DFT results

When a (100)-oriented surface of CoCuSi$_2$ (Pmn2$_1$, orthorhombic) (10.2 Å thick) is calculated with PBE, the work function is 4.72 eV.